{"compound": "ordered Hf₀.₅Zr₀.₅Ag", "system": "(110) surface slab, thickness ≈ 7 Å", "method": "HISS", "work function φ [eV]": 4.29}
{"compound": "SrZn₂GeSi", "space_group": "I4mm, tetragonal", "system": "(1 0 0)-oriented surface, film thickness 4.3 Å", "method": "N12", "D(E) averaged from about 0.2 eV below to about 0.2 eV above EF [states/eV per atom]": 0.332}
{"compound": "LiLa₂FeO₆", "space_group": "R3̄, rhombohedral", "system": "strontium replacing lanthanum (Sr_La), 1-in-8 replacement", "method": "PBEsol+DMFT", "remark": "not the ground state", "long-time d-shell moment in the paramagnet (maximum over sites) [Bohr magnetons]": 2.782, "largest instantaneous d-shell moment m_inst [Bohr magnetons]": 3.063}
{"compound": "Ca₂ScPd₃", "system": "(101) surface slab, around 10 Å in thickness, indices relative to the ordered structure's axes, outermost Ca exchanged for Sr", "method": "PBEsol", "D(E) averaged from about 0.2 eV below to about 0.2 eV above EF [states/eV per atom]": 0.630}
{"compound": "YCu4P2", "space_group": "P42/mnm", "system": "(001) surface, 5.6 Å film", "method": "r²SCAN+SOC", "theoretical band gap Eg [eV]": 0.00}
{"compound": "Sc₃Ru₂NiSn₃", "space_group": "P6̄2m, hexagonal", "method": "PET-OMat-S (machine-learned potential)", "bulk modulus [GPa]": 115}
{"compound": "eta-Fe₅Si₃", "system": "iridium replacing iron (Ir_Fe) (8-fold site), 1-in-20 replacement", "method": "r²SCAN", "remark": "doubtful: the cells may differ in a second way, such as a distortion that only some of them made, so their differences needn't come from the stated change", "cell length a [angstrom]": 6.727, "c-axis lattice parameter [angstrom]": 4.719, "⟨d⟩ from the doped site to its 8 NNs [angstrom]": 2.440, "volume change per atom [%]": 1.917}
{"compound": "Nb₅Te₄", "space_group": "I4/m, tetragonal", "method": "PET-MAD-S 1.6 (machine-learned potential)", "enthalpy of formation [eV/atom]": -0.45}